* CuPt-ordered GaP₀.₅As₀.₅ [R3m], (112̄0) face, film 4.0 angstroms in thickness: HSE06@PBE IP 5.36 eV
* cubic HgPt₃ [Pm3̄m], (1 1 1) face, film 9.2 angstroms in thickness: r²SCAN electronic density of states near the Fermi level (within about 0.2 eV) 1.019 states/eV per atom
* rhombohedral ordered Ge₀.₂₅Si₀.₇₅ [R3̄m], neutral Vac_Si (next to 4 Si), 32-site supercell: MS2 theoretical HOMO-LUMO energy gap ΔEHL 0.000 eV
* perovskite GeMgO₃, (0 0 1) face, film 9.9 angstroms in thickness: LAK IP 7.16 eV
* trigonal Ge₇Si₅ [P3m1]: GGA-PBE ΔEf 0.04 eV per atom
* InAlN2 [P3m1], Pb substituting for In (site 3 of 3), 1 in 9: GGA-PBEsol ΔE_sub 2.39 eV
* EuIn2As2 [P63/mmc], neutral In interstitial, 30-atom cell: GGA-PBEsol (remark: doubtful) electronic density of states near the Fermi level (within about 0.4 eV) 0.637 states/eV per atom, spin polarisation in the vicinity of the Fermi level 76.10 %
* Zr6P2O [C2/m], neutral Zr vacancy (15-fold site), 27-atom cell: GGA-PBEsol electronic density of states near the Fermi level (within about 0.4 eV) 0.642 states/eV per atom